- P substituting for Ti at the (131) twin boundary in C54 TiSi2, substituting on the most compressed Ti site, one solute atom per 0.73 nm², with a the shortest axis and c the longest: r2SCAN meta-GGA (remark: not checked against measurements) E_seg vs. substitutional solute in bulk TiSi2 (E_seg < 0: segregation favored) -0.09 eV